Calculated properties

1. N_O substitutional defect near the Al2O3/Al0.25Ga0.75N(0001) interface, Al2O3/Al0.25Ga0.75N interface #1 (Ga-polar, (0001)), 2.8 Å on the amorphous Al2O3 side, bonded to 4 Al: HSE06 (remark: one site in one model; a metastable level; this method missed its lab check; includes rebonding) vertical level above valence band of Al0.25Ga0.75N (charge 0 to -1) 3.52 eV, relaxation energy after the vertical transition (charge 0 to -1) 2.63 eV, mass-weighted displacement ΔQ between the charge states (0/-1) 8.4 amu^½ Å
2. interstitial H near the interface of Si3N4 on the polar faces of Al0.25Ga0.75N, 0.1 Å into the amorphous Si3N4 from interface 2, the N face, (000-1), of Al0.25Ga0.75N against Si3N4, bonded to 1 N at charge +1, bonded to 1 Si at charge -1: HSE06 (remark: one site in one model; a metastable level; the H stays a proton, with its electrons on the stack's own atoms; this method missed its lab check; includes rebonding) vertical level above valence band of Al0.25Ga0.75N (charge 0 to +1) 2.09 eV, relaxation energy after the vertical transition (charge 0 to +1) 1.60 eV, mass-weighted displacement ΔQ between the charge states (+1/0) 3.8 amu^½ Å